## antipolar orthorhombic (Pbca) Hf0.5Zr0.5O2 with Ba on 3.12% of the cation sites and compensating vacancies on 1.56% of the O sites, clamped to the polar phase's (001) plane at +1% biaxial strain, in its own lowest orientation, one quasi-random Zr16Hf15BaO63 cell
r2SCAN results
remark: not checked against measurements
smallest pseudocubic lattice constant: 5.007 Å
intermediate-length cell edge in the pseudocubic setting: 5.105 Å
longest pseudocubic lattice parameter: 5.341 Å